Simulation summary

SiH3Br adsorbed on the Si-terminated TiSi(210) surface (b < c < a) | optB88-vdW//rev-vdW-DF2 (remark: the same calculation in rev-vdW-DF2 missed its lab check on binding energies) | harmonic free energy of adsorption at 10 Pa and 200 °C -0.24 eV | harmonic free energy of adsorption at 10 Pa and 300 °C 0.01 eV | harmonic free energy of adsorption at 10 Pa and 400 °C 0.27 eV
pristine rhodium (111) substrate, C atom (bonded to H and 2 C, and to Rh of the surface; one of 2 alike) of intact adsorbed thiophene, adsorbed at an areal density of 1.01/nm² | r2SCAN ΔSCF on r2SCAN+rVV10 geometries (remark: not checked against measurements; at best metastable, as a reacted form is lower) | core-level C 1s binding-energy shift (relative to C bonded to H and 2 C in gaseous thiophene, after adding the adsorbate-free surface's work function) -0.80 eV | initial-state part of the C 1s shift (relative to C bonded to H and 2 C in gaseous thiophene, after adding the adsorbate-free surface's work function) 2.20 eV | final-state (screening) part of the C 1s shift (relative to C bonded to H and 2 C in gaseous thiophene, after adding the adsorbate-free surface's work function) -3.00 eV
H12Si108 model of a-Si:H with 10% H, reaction Si-H + H2O → Si-OH + H2 of one molecule with one Si-H bond, at one 1.5 Å bond picked for a low product, with the attacked Si bonded to 1 H and 3 Si, and the leaving H to 1 Si | r2SCAN+rVV10 (remark: this method missed its lab check on reaction energies; a learned potential made the glass; some cells of the glass have a lower form) | change in Gibbs free energy for reaction plus byproduct release to the gas at 1 bar per gaseous species and 25 °C -0.74 eV | change in Gibbs free energy for reaction plus byproduct release to the gas at 1 bar per gaseous species and 400 °C -0.67 eV | change in Gibbs free energy for reaction plus byproduct release to the gas at 1 bar per gaseous species and 900 °C -0.61 eV
gas-phase ion-pair formation e⁻ + IrMe → Ir⁻ + CH3⁺ + e⁻ | CCSD(T)//ωB97X-D3(BJ) (remark: not checked against measurements) | thermochemical threshold at 0 K 11.02 eV
ion-pair production in the gas phase (e + AsHCl2 → AsCl2⁺ + H⁻ + e) | CCSD(T)//ωB97X-D3(BJ) (remark: not checked against measurements) | thermochemical threshold at 0 K 10.67 eV
monoclinic HfO2 (P21/c), Ru interstitial (Ru_i), charge +3, spin 1/2, about Ci symmetry, nucleus: O with 3 Hf at 2.06 to 2.08 Å, 3.7 Å from the atom with the most spin, mean of 2 alike | PBEsol on HSE06 geometries | isotropic hyperfine interaction with the oxygen-17 nucleus -0.96 MHz | A_dip(¹⁷O) (A∥ = A_iso + 2A_dip) -1.21 MHz | ¹⁷O nuclear quadrupole coupling e²Qq/h -0.59 MHz | Voronoi spin population of the atom 0.006 electrons
β-Si3N4(0001) with surface densities of 6.0 nm⁻² for NH2 and 6.0 nm⁻² for NH, band of the scissor of NH2 bonded to Si (3 modes per cell) at the reacting site before the step N-H* + Si(nPr)Cl3 → N-Si(nPr)Cl2* + HCl, 1.5 nm² per periodic cell | GGA-PBEsol (remark: such values missed their lab check in r2SCAN+rVV10) | intensity-weighted band center in the harmonic approximation 1442 cm^-1
ZnO, Mg hopping between interstitial positions, path: the lowest for long-range travel within one plane, charge +2 | r²SCAN (remark: a rival form or path lies close; not checked against measurements) | activation volume for migration (positive when the barrier increases with pressure) 2.0 Å³ | strain derivative of the migration barrier for biaxial strain in the (001) plane (tensile positive) -4 meV/% | lowest (signed) strain coefficient of the migration energy among orientations, under uniaxial tension along [100] -16 meV/% | upper limit over orientations of the slope of hopping barrier versus tensile strain, uniaxial loading along [100] 16 meV/%
interstitial O in amorphous InGaZnO4 (cooled at 270 K/ps), at a site where it rests at charge 0 as a peroxide ion, with O bonded to Ga at 1.84 Å, Zn at 2.01 Å, and O bonded to In at 2.13 Å | HSE06 (relaxed in HSE06) (remark: a learned potential made the glass; not checked against measurements, and a related check on crystals missed; one site in one model; a lower form of another sort isn't counted) | trap depth E_c − E_t (-/0) 0.76 eV | trap depth E_c − E_t (2-/-) 1.28 eV | trap level E_t − E_v (-/0) 1.64 eV | trap level E_t − E_v (2-/-) 1.13 eV
AlMe3 adsorbed on Ge(100)-(2×1), with one OH and one H on each dimer, and every OH on the same side of the row, associative (non-dissociative) adsorption at 0.78 nm⁻² | r2SCAN+rVV10 (remark: at best metastable, as a reacted form is lower in r2SCAN+rVV10) | slab deformation energy 0.16 eV | E_def(adsorbate) 0.34 eV | adsorbate-surface interaction energy E_int at the adsorbed geometry -2.03 eV | ΔE_c,nl on adsorption (nonlocal dispersion term) -0.33 eV
the gas-phase dissociation ZrCl3(SMe)⁻ → ZrCl3 + SMe⁻ | ωB97M-V//ωB97X-D3(BJ) (remark: not checked against measurements) | energy change on dissociation at 0 K 3.30 eV
amorphous In-Ga-Zn oxide (In:Ga:Zn = 4:1:1), interstitial H (charge 0; with a neutral H atom or a hole on O) | HSE06 on r2SCAN geometries (remark: not checked against measurements; a learned potential made the glass; such forms are almost never the stable ones; most sites ionize in HSE06) | σ of the entire EPR pattern (In, Ga and H hfs), avg. of 5 sites 28.2 mT | second-moment width √M_2 of the whole EPR spectrum from In, Ga and H hyperfine couplings (lowest of 5 sites) 17.4 mT | second-moment width √M_2 of the whole EPR spectrum from In, Ga and H hyperfine couplings (highest of 5 sites) 44.5 mT | spread in overall ESR rms width from combined In, Ga and H hfs (1σ over 5 sites) 12.0 mT